Computed values

Task: estimate the r²SCAN result for tetragonal ZrMnRu₂ in P4/mmm.
Answer: average volume of zirconium atoms by Bader partitioning 12.1 Å3, average volume of manganese atoms by Bader partitioning 11.6 Å3 and average volume of ruthenium atoms by Bader partitioning 19.1 Å3

Q: What does r²SCAN give for cubic Ca₃Ni₄Ga₄ in I-43m?
A: The average volume of calcium atoms by Bader partitioning is 14.3 Å3, the average volume of nickel atoms by Bader partitioning is 16.4 Å3 and the average volume of gallium atoms by Bader partitioning is 22.0 Å3.